Q: What does DFT-r2SCAN give for the CsBr3(010) surface [#62] (thickness t = 13.1 Å)?
A: The electron affinity is 3.85 eV.

Q: What does r2SCAN+rVV10 give for NiAsO4 [#109]?
A: The volume is 9.2 Å³ per atom.

Q: What does r2SCAN+rVV10 give for the neutral point defect S_Pb (next to 5 S and 1 Se) in ordered PbS0.75Se0.25 [#42] (32-site supercell) (remark: doubtful: the moment doesn't fit the electron count, so bands are partly filled on this k-mesh)?
A: The net spin moment of the cell is 1.855 μB and the largest spin moment on one atom is 0.543 μB.

Task: estimate the DFT-PBEsol result for the Co4NiAl5(101) surface [#123] (thickness t = 11.0 Å).
Answer: magnetic moment 0.20 μB per atom

Q: What does DFT-r2SCAN give for the neutral point defect Y_Pt (site 2 of 5) in Y2Pt8P [#8] (33-site supercell)?
A: The density of states within about 0.4 eV of the Fermi level is 0.469 states/eV per atom.

Q: What does DFT-r2SCAN give for the point defect Ti_Rh in CsCl-type RhIn (substituted fraction x = 1/16)?
A: The density of states within about 0.4 eV of the Fermi level is 0.455 states/eV per atom, the spin polarisation near the Fermi level is 13.34 %, the net spin moment of the cell is 2.623 μB and the largest spin moment on one atom is 1.408 μB.

Task: estimate the DFT-PBEsol result for the Ag3Cu4(100) surface [#139] (thickness t = 4.2 Å).
Answer: work function 4.30 eV

Task: estimate the DFT-HSE06 result for NbAs [#109].
Answer: computed gap between filled and empty levels 0.045 eV